Calculated properties

compound	case	functional	remark	result
P-doped amorphous SiO2 (PSG) with eight Si atoms for every P atom (simulation cell Si32P4O74)	reaction Si-O + H2O → Si-OH + H-O of one molecule with one Si-O bond, at one 1.65 Å bond picked for a low product, with the attacked Si bonded to 4 O, and the leaving O to 1 P and 1 Si at an angle of 130° to the bond, at the transition state	r²SCAN+rVV10	the glass is a bond-switching model	Bader charge of the attacked Si 3.25 e; Bader charge of the leaving O -1.50 e; Bader charge of the molecule's O -1.46 e; Bader charge of the transferred H 0.70 e
Si36N22C28H54 model of a-SiCN:H at 39 at% H	reaction Si-CH3 + HF → Si-F + CH4 of one molecule with one Si-CH3 bond, at one 1.87 Å bond picked for a low transition state, with the attacked Si bonded to 2 N and 2 C, and the leaving C to 3 H and 1 Si at angles of 110°, 111° and 113° to the bond, before the molecule comes	r²SCAN+rVV10	the glass is a bond-switching model	Bader charge of the attacked Si 2.95 e; Bader charge of the leaving C -0.74 e
porous organosilicate glass (SiCOH) with a CH3:Si ratio of 2:3 (Si27C18O45H54 model)	reaction Si-O + H2 → Si-H + H-O of one molecule with one Si-O bond, transition state of the attack on Si with 3 O and 1 C neighbours, at one 1.62 Å bond chosen for a low-lying TS, the departing O joined to 2 Si at 136° to the bond	r²SCAN+rVV10	the glass is a bond-switching model	Bader charge of the attacked Si 3.08 e; Bader charge of the leaving O -1.56 e; Bader charge of the molecule's attacking H -0.62 e; Bader charge of the transferred H 0.60 e
a-SiOC (9 at.% C, H-free, Si42C10O64 supercell)	reaction Si-C + H2O → Si-OH + H-C of one molecule with one Si-C bond, at one 1.87 Å bond picked as typical, with the attacked Si bonded to 2 O and 2 C, and the leaving C to 4 Si at angles of 101°, 105° and 127° to the bond, in the product	r²SCAN+rVV10	the glass is a bond-switching model	Bader charge of the attacked Si 3.10 e; Bader charge of the leaving C -2.11 e; Bader charge of the molecule's O -1.50 e; Bader charge of the transferred H 0.01 e
amorphous Si36F8O68 representing fluorosilicate glass (SiOF) with 7 at.% F	reaction Si-O + H2 → Si-H + H-O of one molecule with one Si-O bond, at one 1.63 Å bond picked for a low product, with the attacked Si bonded to 4 O, and the leaving O to 2 Si at an angle of 123° to the bond, at the transition state	r²SCAN+rVV10	the glass is a bond-switching model	Bader charge of the attacked Si 3.21 e; Bader charge of the leaving O -1.53 e; Bader charge of the molecule's attacking H -0.50 e; Bader charge of the transferred H 0.45 e
amorphous Si40O70 (SiOₓ, x = 1.75)	reaction Si-O + HF → Si-F + H-O of one molecule with one Si-O bond, at one 1.63 Å bond picked for a low product, with the attacked Si bonded to 4 O, and the leaving O to 2 Si at an angle of 139° to the bond, in the product	r²SCAN+rVV10	the glass is a bond-switching model	Bader charge of the attacked Si 3.28 e; Bader charge of the leaving O -1.46 e; Bader charge of the molecule's F -0.85 e; Bader charge of the transferred H 0.65 e
amorphous carbon-doped silicon oxide (SiCOH) with a methyl/Si molar ratio of one third (represented by Si30C10O55H30)	reaction Si-CH3 + NH3 → Si-NH2 + CH4 of one molecule with one Si-CH3 bond, for a single bond of 1.83 Å chosen as representative, the attacked Si having 3 O and 1 C nearest neighbours and the leaving C having 3 H and 1 Si at 110°, 111° and 111° to the bond, before the molecule is introduced	r²SCAN+rVV10	the glass is a bond-switching model	Bader charge of the attacked Si 3.15 e; Bader charge of the leaving C -0.80 e
Si28B24N54C8H10 model of amorphous SiBCN with 8 at.% hydrogen	reaction Si-N + HF → Si-F + H-N of one molecule with one Si-N bond, at one 1.83 Å bond picked for a low product, with the attacked Si bonded to 3 N and 1 C, and the leaving N to 1 B and 2 Si at angles of 97° and 127° to the bond, with the molecule beside it, before it reacts	r²SCAN+rVV10	the glass is a bond-switching model	Bader charge of the attacked Si 3.00 e; Bader charge of the leaving N -2.27 e; Bader charge of the molecule's F -0.79 e; Bader charge of the transferred H 0.72 e
amorphous-phase SiO2	reaction Si-O + H2S → Si-SH + H-O of one molecule with one Si-O bond, transition structure for scission of a representative 1.62 Å bond in a 142° Si–O–Si bridge, target Si bound to 4 O, departing O to 2 Si	r²SCAN+rVV10	a learned potential made the glass	Bader charge of the attacked Si 3.13 e; Bader charge of the leaving O -1.52 e; Bader charge of the molecule's S -0.49 e; Bader charge of the transferred H 0.53 e
amorphous SiN:H network in which H makes up 20% of the atoms (Si44N62H26 cell)	reaction Si-H + NH3 → Si-NH2 + H2 of one molecule with one Si-H bond, at one 1.48 Å bond picked for a low transition state, with the attacked Si bonded to H at 1.48, N at 1.78, N at 1.81 and N at 1.82 Å, and the leaving H to 1 Si, before the molecule comes	r²SCAN+rVV10	the glass is a bond-switching model	Bader charge of the attacked Si 2.96 e; Bader charge of the leaving H -0.66 e
OSG network (SiCOH) of composition Si22C22O33H66 with as many CH3 groups as silicon atoms	reaction Si-O + HCl → Si-Cl + H-O of one molecule with one Si-O bond, in the final state after cleaving one typical 1.63 Å bond of a 145° Si–O–Si bridge, attacked Si center with 3 O and 1 C ligands, leaving O linked to 2 Si	r²SCAN+rVV10	the glass is a bond-switching model	Bader charge of the attacked Si 3.06 e; Bader charge of the leaving O -1.48 e; Bader charge of the molecule's Cl -0.77 e; Bader charge of the transferred H 0.65 e
OH-containing amorphous SiO2 (OH/Si molar ratio 1/6, cell composition Si36O75H6)	reaction Si-O + H2O → Si-OH + H-O of one molecule with one Si-O bond, before the reactant molecule is introduced, at a 1.61 Å bond chosen as representative, target Si bound to 4 O, leaving-group O shared by 2 Si with a bridging angle of 171°	r²SCAN+rVV10	the glass is a bond-switching model	Bader charge of the attacked Si 3.28 e; Bader charge of the leaving O -1.64 e
Si-rich hydrogenated amorphous silicon nitride (a-SiN:H, 13 at.% H, Si52N56H16 supercell)	reaction Si-Si + HF → Si-F + H-Si of one molecule with one Si-Si bond, at one 2.34 Å bond picked as typical, with the attacked Si bonded to 3 N and 1 Si, and the leaving Si to 3 N and 1 Si at angles of 94°, 101° and 129° to the bond, in the product	r²SCAN+rVV10	the glass is a bond-switching model; other bonds change too	Bader charge of the attacked Si 3.09 e; Bader charge of the leaving Si 3.02 e; Bader charge of the molecule's F -0.92 e; Bader charge of the transferred H -0.73 e
BPSG (Si28B6P4O75 model, Si:B:P = 14:3:2)	reaction Si-O + HF → Si-F + H-O of one molecule with one Si-O bond, at one 1.61 Å bond picked for a low product, with the attacked Si bonded to 4 O, and the leaving O to 1 B and 1 Si at an angle of 130° to the bond, at the transition state	r²SCAN+rVV10	the glass is a bond-switching model	Bader charge of the attacked Si 3.27 e; Bader charge of the leaving O -1.57 e; Bader charge of the molecule's F -0.79 e; Bader charge of the transferred H 0.69 e
hydrogenated a-SiC containing 42 atom % H (Si40C44H60 supercell)	reaction Si-H + NH3 → Si-NH2 + H2 of one molecule with one Si-H bond, at one 1.49 Å bond picked as typical, with the attacked Si bonded to 2 H and 2 C, and the leaving H to 1 Si, with the molecule beside it, before it reacts	r²SCAN+rVV10	the glass is a bond-switching model	Bader charge of the attacked Si 2.69 e; Bader charge of the leaving H -0.68 e; Bader charge of the molecule's N -1.17 e; Bader charge of the transferred H 0.39 e
amorphous-phase Si2N2O	reaction Si-O + HCl → Si-Cl + H-O of one molecule with one Si-O bond, at one 1.63 Å bond picked for a low transition state and for a low product, with the attacked Si bonded to 3 O and 1 N, and the leaving O to 2 Si at an angle of 120° to the bond, in the product	r²SCAN+rVV10	a learned potential made the glass; the attacked bond doesn't fully break	Bader charge of the attacked Si 3.15 e; Bader charge of the leaving O -1.57 e; Bader charge of the molecule's Cl -0.74 e; Bader charge of the transferred H 0.68 e
Si46N32C26H28 model of a-SiCN:H at 21 at% H	reaction Si-C + HF → Si-F + H-C of one molecule with one Si-C bond, for a single bond of 1.91 Å chosen as representative, the attacked Si having 2 N and 2 C nearest neighbours and the leaving C having 1 H and 3 Si at 97°, 112° and 127° to the bond, before the molecule is introduced	r²SCAN+rVV10	the glass is a bond-switching model	Bader charge of the attacked Si 2.90 e; Bader charge of the leaving C -2.11 e
amorphous-phase CaMgSi2O6	reaction Si-O + H2O → Si-OH + H-O of one molecule with one Si-O bond, at one 1.62 Å bond picked as typical, with the attacked Si bonded to 4 O, and the leaving O to 1 Si and 2 Ca at angles of 94° and 108° to the bond, in the product	r²SCAN+rVV10	a learned potential made the glass; other bonds change too	Bader charge of the attacked Si 3.21 e; Bader charge of the leaving O -1.39 e; Bader charge of the molecule's O -1.55 e; Bader charge of the transferred H 0.62 e
amorphous Si44O66 (SiOₓ, x = 1.5)	reaction Si-Si + H2O → Si-OH + H-Si of one molecule with one Si-Si bond, at one 2.41 Å bond picked for a low transition state, with the attacked Si bonded to 2 O and 2 Si, and the leaving Si to 4 Si at angles of 97°, 118° and 121° to the bond, at the transition state	r²SCAN+rVV10	the glass is a bond-switching model	Bader charge of the attacked Si 2.26 e; Bader charge of the leaving Si 0.36 e; Bader charge of the molecule's O -1.41 e; Bader charge of the transferred H 0.41 e
organosilicate glass (SiCOH) with CH2 as a quarter of its bridges (modelled as Si32C16O48H32)	reaction Si-C + NH3 → Si-NH2 + H-C of one molecule with one Si-C bond, at one 1.87 Å bond picked as typical, with the attacked Si bonded to 2 O and 2 C, and the leaving C to 2 H and 2 Si at angles of 109°, 110° and 111° to the bond, in the product	r²SCAN+rVV10	the glass is a bond-switching model	Bader charge of the attacked Si 3.11 e; Bader charge of the leaving C -0.72 e; Bader charge of the molecule's N -1.67 e; Bader charge of the transferred H 0.04 e
hydrogenated a-Si containing 10 atomic percent hydrogen (represented by H12Si108)	reaction Si-Si + H2 → Si-H + H-Si of one molecule with one Si-Si bond, at one 2.33 Å bond picked as typical, with the attacked Si bonded to 4 Si, and the leaving Si to 4 Si at angles of 89°, 111° and 134° to the bond, in the product	r²SCAN+rVV10	a learned potential made the glass	Bader charge of the attacked Si 0.73 e; Bader charge of the leaving Si 0.59 e; Bader charge of the molecule's attacking H -0.64 e; Bader charge of the transferred H -0.68 e
amorphous SiOCN with 11% H (modelled as Si40O40N18C10H14)	reaction Si-C + H2 → Si-H + H-C of one molecule with one Si-C bond, at one 1.98 Å bond picked for a low transition state, with the attacked Si bonded to 2 O, 1 N and 1 C, and the leaving C to 2 H and 2 Si at angles of 97°, 109° and 140° to the bond, at the transition state	r²SCAN+rVV10	the glass is a bond-switching model; other bonds change too	Bader charge of the attacked Si 3.11 e; Bader charge of the leaving C -1.09 e; Bader charge of the molecule's attacking H -0.36 e; Bader charge of the transferred H 0.03 e
amorphous-phase HfSiO4	reaction Si-O + H2 → Si-H + H-O of one molecule with one Si-O bond, product of attack on a representative 1.62 Å Si–O bond, attacked Si initially coordinated by 4 O, leaving O by 2 Si at 133° to that bond	r²SCAN+rVV10	a learned potential made the glass; other bonds change too	Bader charge of the attacked Si 3.12 e; Bader charge of the leaving O -1.45 e; Bader charge of the molecule's attacking H -0.65 e; Bader charge of the transferred H 0.66 e
amorphous-phase Si4O5N2	reaction Si-N + NH3 → Si-NH2 + H-N of one molecule with one Si-N bond, at one 1.71 Å bond picked as typical, with the attacked Si bonded to 1 O and 3 N, and the leaving N to 3 Si at angles of 113° and 119° to the bond, in the product	r²SCAN+rVV10	a learned potential made the glass; the attacked bond doesn't fully break	Bader charge of the attacked Si 3.14 e; Bader charge of the leaving N -2.05 e; Bader charge of the molecule's N -1.62 e; Bader charge of the transferred H 0.49 e